Computed values

* CrMnCa₂F₁₀ in #2, at 6 GPa: PBEsol volume 12 Å³/atom
* Ni2Cu4Al9 in P-3m1, at 15 GPa: PET-OMat-S (machine-learned potential) volume 13 Å³/atom
* fluorine (F) in #64: LDA volume 10 Å³/atom
* Rh₆Hf₂C in #225: PBEsol volume 14 Å³/atom